Simulation summary

the reaction Ru(EtCp)(dmpd)* → Ru(dmpd)* + (EtCp)* on Ru(0001) precovered with 7.5 O per nm², 1.59 nm² cell, dmpd: 2,4-dimethylpentadienyl by optB88-vdW//rev-vdW-DF2 (remark: the same calculation in rev-vdW-DF2 missed its lab check on clean surfaces' barriers; DFT didn't follow the whole path) => reaction barrier measured from the adsorbed reactant 1.45 eV